{"compound": "Ti(CH3)* + H* → Ti* + CH4* on TiN(100) (mixed N/Ti termination)", "method": "optB88-vdW//rev-vdW-DF2", "remark": "this method puts whole depositions too far uphill", "reaction energy E_rxn, non-interacting separate adsorbates [eV]": -0.06}
{"compound": "reaction Mo(CH3NCH2)(N(CH3)2)3* → Mo(N(CH3)2)3* + CH3NCH2* on Mo(321)", "method": "rev-vdW-DF2", "remark": "this method puts whole depositions too far uphill", "reaction energy E_rxn, non-interacting separate adsorbates [eV]": -1.80}
{"compound": "reaction Ru(Me-amd)2* + O* → Ru(CH3NC(CH2)NCH3)(Me-amd)* + OH* on Ru(10-11)", "system": "Me-amd: N,N'-dimethylacetamidinate", "method": "rev-vdW-DF2", "remark": "this method puts whole depositions too far uphill", "reaction energy E_rxn, non-interacting separate adsorbates [eV]": 0.14}
{"compound": "fluorine-passivated Si(100)-2×1 surface with one fluorine atom on each dimer atom", "system": "etch step (*Si)2(*SiF)Si• + FNO(g) → (*Si)2(*SiF)SiF + NO(g) (the dangling bond taking F from FNO), 1.18 nm² cell", "method": "rev-vdW-DF2//r²SCAN+rVV10", "remark": "not checked against measurements; other bonds change too", "reaction energy ΔEr (free reactants → free products) [eV]": -2.49, "energy of reaction from infinitely separated reactants to surface-bound products prior to desorption [eV]": -3.55, "desorption energy of the gas-phase product [eV]": 1.07}
{"compound": "O-transfer step from adsorbed CF2O to the Ir(111) surface, CF2O* → CF2* + O*", "method": "RPBE//rev-vdW-DF2", "remark": "not checked against measurements", "reaction energy E_rxn, non-interacting separate adsorbates [eV]": 0.03}
{"compound": "decomposition of SiClN(CH3)2* into SiN(CH3)2* and Cl* over the Mo/Si-terminated (110) facet of MoSi2 in its tetragonal phase", "method": "RPBE//rev-vdW-DF2", "remark": "not checked against measurements", "reaction energy E_rxn, non-interacting separate adsorbates [eV]": 0.09}
{"compound": "the reaction SiI2OCH3* → CH3O* + SiI2* on Si-terminated NbSi2(10-12)", "method": "rev-vdW-DF2", "remark": "not checked against measurements; the surface itself rearranges", "reaction energy E_rxn, non-interacting separate adsorbates [eV]": -0.17}
{"compound": "amorphous SiO2 with 4.1 OH per nm²", "system": "reaction O-H* + benzaldehyde → O-(benzaldehyde·H)*, 1.45 nm² cell", "method": "rev-vdW-DF2//r²SCAN+rVV10", "remark": "not checked against measurements; one patch of a glass that a learned potential made; the slab has a lower form", "reaction energy before product desorption, relative to the separated reactants, with the surface annealed [eV]": -0.83}
{"compound": "fluorinated α-Al2O3(0001), with 15.3 bridging F per nm²", "system": "etch step *AlF3 + HCl(g) → *AlF3-Cl + H (on 1 O) (HCl splitting its H-Cl bond), 1.37 nm² cell", "method": "HSE06-D3(BJ)//r²SCAN+rVV10", "remark": "not checked against measurements; a surface atom is also pulled from its site; the reacting atom has left the lattice", "product energy with respect to the separated reactants [eV]": 0.58}
{"compound": "CH3N(C)CH* dissociation into CH3NCH* and C* on Rh(111)", "method": "r²SCAN+rVV10//rev-vdW-DF2", "remark": "not checked against measurements; the slab's lower magnetic state isn't used", "reaction energy E_rxn, non-interacting separate adsorbates [eV]": -0.73}
{"compound": "the reaction CH3CCH2* + O* → CH3CCH* + OH* on W(110)", "method": "rev-vdW-DF2", "remark": "not checked against measurements", "reaction energy E_rxn, non-interacting separate adsorbates [eV]": -0.08}
{"compound": "clean C54-TiSi2(001)", "system": "reaction Hf(NMe2)4 → C8H23HfN4* + H* (by C-H scission; Hf(NMe2)4 = tetrakis(dimethylamido)hafnium) at a full inhibitor layer of pyridine (bound by pyridine → C5H4N* + H*; 3.8 per nm²), less one molecule per cell,, 1.57 nm² cell", "method": "optB88-vdW//r²SCAN+rVV10", "remark": "not checked against measurements; the slab has a lower form", "energy of the adsorbed products relative to the separated reactants [eV]": -0.36}